First-principles data

orthorhombic PdGeS in Pca2_1 / PBEsol / lowest optical phonon at the zone centre (negative if imaginary): 107.9 cm⁻¹ / onset of strong absorption (10 per μm): 0.928 eV / reflectance at 589 nm: 55.43 % / refractive index at 589 nm: 4.846 / extinction coefficient at 589 nm: 3.053 / refractive index at 193 nm: 1.430
TaIr2Co in Amm2 / PBEsol / lowest optical phonon at the zone centre (negative if imaginary): 101.8 cm⁻¹
ZrSi5C6 in P-4m2 / GFN1-xTB (tight binding) / lowest optical phonon at the zone centre (negative if imaginary): 71.36 cm⁻¹
tetragonal CuMg3Ba4 in P4/mmm / HSE06 / lowest optical phonon at the zone centre (negative if imaginary): 26.66 cm⁻¹
rhombohedral ZnHgSSe in R3m, biaxial ε∥ = -1.5%, (0001) plane / PET-MAD-S 1.6+D3(BJ) (machine-learned potential) / lowest optical phonon at the zone centre (negative if imaginary): 26.99 cm⁻¹
orthorhombic In2Pb2O5 in Immm / SevenNet-l3i5 (machine-learned potential) / lowest optical phonon at the zone centre (negative if imaginary): -115.0 cm⁻¹
hexagonal Ti3ScN4 in P6_3/mmc / MACE-MPA-0 (machine-learned potential) / lowest optical phonon at the zone centre (negative if imaginary): 78.72 cm⁻¹
tetragonal InCs2Br5 in P4/mmm / PET-OMat-S (machine-learned potential) / lowest optical phonon at the zone centre (negative if imaginary): 24.49 cm⁻¹
hexagonal CoTi3Hf3Sb2 in P-62m / SG4 / lowest optical phonon at the zone centre (negative if imaginary): 90.35 cm⁻¹
orthorhombic LiPt2Ca2 in Immm / PET-OMat-S (machine-learned potential) / lowest optical phonon at the zone centre (negative if imaginary): 88.68 cm⁻¹
C10H16N2O3Se4 in C2/c / HSE06+D3(BJ) / lowest optical phonon at the zone centre (negative if imaginary): 13.78 cm⁻¹
CdZn3Se2Te2 in R3m / SevenNet-0 (machine-learned potential) / lowest optical phonon at the zone centre (negative if imaginary): -66.75 cm⁻¹
tetragonal Al2Ge2O7 in P4_32_12 / r2SCAN / lowest optical phonon at the zone centre (negative if imaginary): -162.5 cm⁻¹ / mean electronic relative permittivity: 3.264 / long-wavelength refractive index (mean over directions): 1.806 / birefringence (extraordinary less ordinary index): 0.017
triclinic C6H22Br4N2Sn in P-1, external pressure of 3 GPa / r²SCAN+D3(BJ) / lowest optical phonon at the zone centre (negative if imaginary): 41.28 cm⁻¹
hexagonal Al2Ti6P in P-62m / PET-OMat-S (machine-learned potential) / lowest optical phonon at the zone centre (negative if imaginary): 147.2 cm⁻¹
InCuAl2O4 in P-6m2, -2.25% uniaxial strain along [11-20], other dimensions held / PBEsol / lowest optical phonon at the zone centre (negative if imaginary): 57.37 cm⁻¹
tetragonal Ga2Cu2Ba in P4/nmm / MACE-MPA-0 (machine-learned potential) / lowest optical phonon at the zone centre (negative if imaginary): 15.15 cm⁻¹
rhombohedral Zn3HgCdSe5 in R3m / MACE-MPA-0 (machine-learned potential) / lowest optical phonon at the zone centre (negative if imaginary): 20.24 cm⁻¹
tetragonal HgMg4Se5 in I4/mmm / PET-OMat-S (machine-learned potential) / lowest optical phonon at the zone centre (negative if imaginary): 28.76 cm⁻¹
monoclinic Be2CsI5 in C2 / GAM / lowest optical phonon at the zone centre (negative if imaginary): 25.92 cm⁻¹
trigonal Ta2ZrSiC4 in P3m1 / PBEsol / lowest optical phonon at the zone centre (negative if imaginary): 61.13 cm⁻¹
rhombohedral Sn2Cd2MgS5 in R-3m / SevenNet-l3i5 (machine-learned potential) / lowest optical phonon at the zone centre (negative if imaginary): 41.26 cm⁻¹
trigonal Al6N3PAs2 in P3m1 / PET-OMAD-S (machine-learned potential) / lowest optical phonon at the zone centre (negative if imaginary): 25.25 cm⁻¹
orthorhombic Ta3SiC in Cmcm / HSE06 / lowest optical phonon at the zone centre (negative if imaginary): 104.7 cm⁻¹
trigonal W3CrC2N2 in P3m1 / MACE-MPA-0 (machine-learned potential) / lowest optical phonon at the zone centre (negative if imaginary): 59.61 cm⁻¹
tetragonal Al2PdFe in P4/mmm, lattice parameters set to FeNiAl2 values / SevenNet-0 (machine-learned potential) / lowest optical phonon at the zone centre (negative if imaginary): 162.6 cm⁻¹
monoclinic AlIn3P2Sb2 in Cm / SevenNet-0 (machine-learned potential) / lowest optical phonon at the zone centre (negative if imaginary): 33.06 cm⁻¹
orthorhombic Ga2MgGeN4 in Pmm2 / PET-OMAD-S (machine-learned potential) / lowest optical phonon at the zone centre (negative if imaginary): 137.2 cm⁻¹
trigonal SnB2O3F2 in P31m / LDA / lowest optical phonon at the zone centre (negative if imaginary): 124.3 cm⁻¹
monoclinic La2SSe2 in C2/m / PET-MAD-S 1.6 (machine-learned potential) / lowest optical phonon at the zone centre (negative if imaginary): 42.36 cm⁻¹
Ba2GaTaO6 in Fm-3m / PBEsol / lowest optical phonon at the zone centre (negative if imaginary): 126.1 cm⁻¹ / mean electronic relative permittivity: 4.889 / long-wavelength refractive index (mean over directions): 2.211 / birefringence (extraordinary less ordinary index): 0.000
CsNa2P in Fm-3m / MACE-MPA-0 (machine-learned potential) / lowest optical phonon at the zone centre (negative if imaginary): 97.18 cm⁻¹